Calculated properties

formula  system  theory  remark  result
CHC-precovered Rh(211) (3.7 CHC per nm²) with adsorbed C2  surface cell area 1.07 nm²  rev-vdW-DF2  this method missed its lab check on clean surfaces  ΔE_f [CH4(g)/H2(g) reference] 3.58 eV; change in adsorption energy relative to the clean surface (positive = weaker binding) 1.14 eV
(CH3)3CN-precovered Mo(110) (2.9 (CH3)3CN per nm²) with adsorbed HCO  surface cell area 1.75 nm²  rev-vdW-DF2  this method missed its lab check on clean surfaces  formation energy E_f with respect to gaseous CH4, H2O and H2 0.55 eV
SiH3 adsorbed on Si-terminated NbSi2(10-12) precovered with 7.8 CH3 per nm²  1.53 nm² cell  r²SCAN+rVV10//rev-vdW-DF2  the same calculation in rev-vdW-DF2 missed its lab check on clean surfaces; the surface itself rearranges; the layer rearranges into a higher form than its reference, and a lower one may exist; may include a further rebuilding of the surface  ΔE_f [SiH4(g)/H2(g) reference] -0.38 eV; change in adsorption energy relative to the clean surface (positive = weaker binding) 0.60 eV
COOH adsorbed on the MeCp-precovered Ru(0001) surface (1.9 MeCp/nm²)  surface cell area 1.59 nm²  RPBE//rev-vdW-DF2  the same calculation in rev-vdW-DF2 missed its lab check on clean surfaces  formation energy E_f with respect to gaseous H2O, CH4 and H2 1.93 eV
Ir(CH2CHCHCH2)Cp adsorbed on Ir(211) precovered with 7.7 O per nm²  surface cell area 1.82 nm²  RPBE//rev-vdW-DF2  the same calculation in rev-vdW-DF2 missed its lab check on clean surfaces  formation energy (against Ir(CH2CHCHCH2)Cp(g)) 0.57 eV; change in adsorption energy relative to the clean surface (positive = weaker binding) 2.41 eV
atomic O adsorbed on Ru/Si-terminated CsCl-type RuSi(110) precovered with 10.3 O per nm²  surface cell area 0.97 nm²  rev-vdW-DF2  this method missed its lab check on clean surfaces; the surface itself rearranges; the layer rearranges into a lower form than its reference; may include a further rebuilding of the surface  ΔE_f [H2O(g)/H2(g) reference] -0.48 eV; change in adsorption energy relative to the clean surface (positive = weaker binding) -0.25 eV
Al(acac)Cl adsorbed on Al/Cu-terminated θ-CuAl2(101)  acac: acetylacetonate  r²SCAN+rVV10//rev-vdW-DF2  the same calculation in rev-vdW-DF2 missed its lab check  formation energy relative to Al(s), CH4(g), H2O(g), HCl(g) and H2(g) 1.47 eV